First-principles data

The reaction O-H* + Hf(OtBu)4 → O-Hf(OtBu)3* + tBuOH (Hf(OtBu)4 = tetrakis(tert-butoxo)hafnium) on amorphous Al2O3 with 7.2×10¹⁴ OH/cm² (2.22 nm² supercell, gas pressure 10 Pa) was studied in transition-state theory on optB88-vdW//r2SCAN+rVV10 (remark: not checked against measurements; one patch of a glass that a learned potential made; other bonds change too; the slab has a lower form), where its E_A (Arrhenius) for volatile product desorption at 250 °C equals 0.71 eV and its log10[k_des(product) (s⁻¹)] at 250 °C equals 12.2.

Within PBE0-D3(BJ)//ωB97X-D3(BJ), the gas-phase dissociative electron attachment e⁻ + n-Si4H10 → SiH3SiHSiH2SiH3⁻ + H (parent molecule: tetrasilane) (remark: not checked against measurements) is found to have a thermochemical threshold at 0 K of 1.25 eV.

Within HISS, Se on N's site in beta-Si3N4 (space group P63/m) (on the N site with 3 Si neighbours at a mean 1.74 Å, net spin 1 μB at charge -2 and 0 μB at charge -3) (remark: it has rearranged away from the named sites; one charge is never the lowest (negative U); the carrier changes its orbital on the way; one vibration describes it poorly; from an extrapolated curve; such barriers missed their lab check, and real ones can be far lower) is found to have a classical activation energy for electron capture at charge -2, from the CC diagram of 0.29 eV.

Within r²SCAN, an O atom (bonded to 3 In and 1 Zn; 2.49 Å from the defect) at an O vacancy (charge +2; the missing O was bonded to 3 In and 1 Ga; nearest metals In at 1.7 Å, Ga at 2.5 Å, In at 2.5 Å, In at 2.6 Å and Zn at 3.0 Å) in a-InGaZnO4 at a low density of 5.53 g/cm³ (remark: not checked against measurements; a learned potential made the glass; includes a lasting rearrangement of the glass; without the cell's charged background, about 0.2 eV higher per unit of positive charge; with the core hole its sign may differ) is found to have a ΔE_B(O 1s, initial state) with respect to the pristine-film O average of 0.08 eV and a change in the atom's initial-state O 1s binding energy on introducing the defect of 0.11 eV.

Within RPBE//r2SCAN+rVV10, the reaction O-H* + (O)2Zr(NMe2)2* → (O)3Zr(NMe2)* + HNMe2 (later ligand exchange; following O-H* + Zr(NMe2)4 → O-Zr(NMe2)3* + HNMe2 and then O-H* + O-Zr(NMe2)3* → (O)2Zr(NMe2)2* + HNMe2; the grafted Zr is bonded to two O of the surface) on amorphous SiO2 with 4.1 OH per nm² (1.45 nm² cell) (remark: r2SCAN+rVV10 missed its lab check on barriers; may be largely strain; no saddle was found; one patch of a glass that a learned potential made) is found to have a ΔE‡_overall, largest rise from any state to a subsequent one, desorption step included of 0.28 eV.

Fe on Si's site in 4H-SiC (space group P63mc) (on the 2b site with 4 C neighbours at a mean 1.89 Å) was studied in HSE (remark: this method missed its lab check), where its highest stable charge state equals 1 e.

Within PBEsol ΔSCF on r2SCAN+rVV10 geometries, a Si atom (in ClH2Si; bonded to 2 H and Cl, and to O of the surface) of the adsorbed product of the step O-H* + SiH2Cl2 → O-SiH2Cl* + HCl on hydroxylated wz-ZnO(0001) (5.6 μ-OH nm⁻²) (adsorbed at a surface density of 0.92 × 10¹⁴ per cm²) (remark: not checked against measurements; the slab has an unscreened polarization field; the product may have lower forms) is found to have an E_B(Si 2p3/2) − E_B(Si 2p3/2, Si bonded to 2 H and 2 Cl in SiH2Cl2 gas) of -3.48 eV.

atomic H adlayer on Ru(10-11) (lateral cell area: 0.93 nm²) was studied in optB88-vdW//rev-vdW-DF2, where its E_f per adsorbate at 17.3 nm⁻² (average, referenced to H2(g)) equals -0.44 eV, its E_f per adsorbate at 22.7 nm⁻² (average, referenced to H2(g)) equals -0.36 eV and its E_f per adsorbate at 23.8 nm⁻² (average, referenced to H2(g)) equals -0.34 eV.

the gas-phase dissociative electron attachment e⁻ + V(NEtMe)4 → V(NEtMe)3⁻ + NEtMe was studied in ωB97M-V//ωB97X-D3(BJ) (remark: not checked against measurements), where its thermochemical threshold at 0 K equals 2.05 eV.

An interstitial yttrium atom in Si (ground-state structure at each charge state q) was studied in r²SCAN, where its E(3+/2+) - E_VBM equals 0.00 eV, its pressure coefficient of the (+3/+2) transition level relative to the valence band maximum equals -14 meV/GPa and its pressure dependence of the (+3/+2) level depth below E_C, d(E_C − E_T)/dP equals -3 meV/GPa.

Within r2SCAN+rVV10, the reaction Hf* + 4 F* + 4 HNMe2(g) → Hf vacancy + Hf(NMe2)4(g) + 4 HF(g) at a top Hf atom (originally bonded to 6 F) on HfF4(100) surface (A = 1.52 nm² per surface cell) (remark: this method missed its lab check on which materials etch) is found to have an overall reaction energy, normalized per atom removed of 8.42 eV.

The (111) SISF in Cu3Au (space group Pm-3m, cubic) (displacement 1/3[-1-12], 3% out-of-plane compression, constant-stress work term included) was studied in RPBE on r2SCAN geometries (remark: the same calculation in r2SCAN missed its lab check), where its fault energy per unit area equals 66.5 mJ/m².